Computed values

PBEsol ΔSCF on r²SCAN+rVV10 geometries gives a C atom (in C2H8NSi; bonded to 2 H, N and C) of the adsorbed product of the step O-SiH2(NEt2)* → O-SiH2(NHEt)* + CH2=CH2 (earlier: SiH2(NEt2)2 binds at O-H and loses NEt2 as HNEt2) on OH-terminated α-cristobalite SiO₂(101) bearing 4.9 single Si–OH groups per square nanometer (surface coverage 0.61 nm⁻²) (remark: not checked against measurements; the product may have lower forms) a core-level C 1s binding-energy shift (relative to C bonded to 2 H, N and C in gaseous SiH2(NEt2)2) of 0.49 eV.
r²SCAN ΔSCF on r²SCAN+rVV10 geometries gives a C atom (in C5H13O2Si; bonded to 3 H and C) of the adsorbed product of the step N-H* + Si(nPr)(OMe)3 → N-Si(nPr)(OMe)2* + MeOH on β-Si₃N₄(0001) (6.0 NH₂/nm², 6.0 NH/nm²) (surface coverage 0.67 nm⁻²) (remark: not checked against measurements; the product may have lower forms) a core-level C 1s binding-energy shift (relative to C bonded to 3 H and C in gaseous Si(nPr)(OMe)3) of -1.02 eV, an initial-state part of the C 1s shift (relative to C bonded to 3 H and C in gaseous Si(nPr)(OMe)3) of -0.22 eV and a final-state (screening) part of the C 1s shift (relative to C bonded to 3 H and C in gaseous Si(nPr)(OMe)3) of -0.80 eV.